According to r²SCAN, Ti2V2C3 (R3m) (at 12 GPa) has a ΔV/V0 of -4.851 %. According to r²SCAN, tetragonal YNbO4 (I41/a) (at 3 GPa) has a ΔV/V0 of -2.052 %. At the r²SCAN+D3(BJ) level, hexagonal GaTe (P63/mmc) (at 8 GPa) shows a ΔV/V0 of -16.13 %. At the HSE06 level, reidite (ZrSiO4) (at 8 GPa) shows a ΔV/V0 of -2.967 %. According to HSE06, CsPdC2N2Br (I4/mmm) (at 2 GPa) has a ΔV/V0 of -12.52 %. According to HSE06, Pb2TiO4 (I4/mmm) (at 9 GPa) has a ΔV/V0 of -5.484 %. At the r²SCAN level, WCrO6 (P4/nmm) (at 5 GPa) shows a ΔV/V0 of -7.317 %. According to HSE06, Rb4HfS4 (I-42m) (at 1 GPa) has a ΔV/V0 of -12.20 %. At the PBEsol level, Mg2Sc2Co (I4/mmm) (at 8 GPa) shows a ΔV/V0 of -10.04 %. At the r²SCAN level, Hf6NO (R-3) (at 6 GPa) shows a ΔV/V0 of -3.465 %. At the r²SCAN+D3(BJ) level, Ti2Pt3S3Se7 (P3m1) (at 1 GPa) shows a ΔV/V0 of -2.928 %. At the HSE06 level, chalcopyrite CuBSe2 (at 12 GPa) shows a ΔV/V0 of -9.593 %. At the PBEsol level, HgPbSSe (P2/m) (at 3 GPa) (remark: doubtful: the reference from which the result counts may be unsound) shows a ΔV/V0 of -30.98 %. At the r²SCAN level, Sc8Fe3RuPd4 (I4/mmm) (at 6 GPa) shows a ΔV/V0 of -4.194 %. At the r²SCAN level, ordered PbSnSe0.25Te1.75 (R3m) (at 6 GPa) shows a ΔV/V0 of -10.08 %. According to r²SCAN, Pt2Si3 (P63/mmc) (at 12 GPa) has a ΔV/V0 of -5.603 %. At the r²SCAN level, Y2Sc2O (P4/mmm) (at 8 GPa) shows a ΔV/V0 of -9.502 %. At the PBEsol level, TaNb2MoCo8 (P3m1) (at 5 GPa) shows a ΔV/V0 of -1.801 %. According to r²SCAN, PbSnZnSe3 (I4mm) (at 2 GPa) has a ΔV/V0 of -4.487 %. According to r²SCAN+D3(BJ), NbMoSe4 (R3m) (at 4 GPa) has a ΔV/V0 of -6.904 %. At the r²SCAN level, AlAuB4 (P6/mmm) (at 6 GPa) shows a ΔV/V0 of -3.223 %. At the r²SCAN level, pre-perovskite PbTiO3 (I4/m) (at 15 GPa) shows a ΔV/V0 of -14.58 %. According to r²SCAN+D3(BJ), C5H7N11O6 (P-1) (at 1 GPa) (remark: doubtful: two programs disagree under rVV10) has a ΔV/V0 of -5.337 %. According to HSE06, ordered Ga2.5Al0.5BN4 (P3m1) (at 3 GPa) has a ΔV/V0 of -1.312 %.